First-principles data

[PET-OMat-S (machine-learned potential)] ZrTiCo₂ intermetallic (Fm3̄m), under biaxial strain of -1.6% in the (111) plane: volume = 15 Å³/atom
[SevenNet-0+D3(BJ) (machine-learned potential)] magnesium zinc sulfide (MgZn₂S₃) (C222): energy relative to the I-4m2 order = 1.776 meV/atom
[r2SCAN meta-GGA] cesium mercury thallium chloride (CsHgTlCl₆) (P312): bulk modulus = 15 GPa
[DFT (PBEsol)] Ag₄Ru₅ intermetallic (I4/mmm): volume = 15 Å³/atom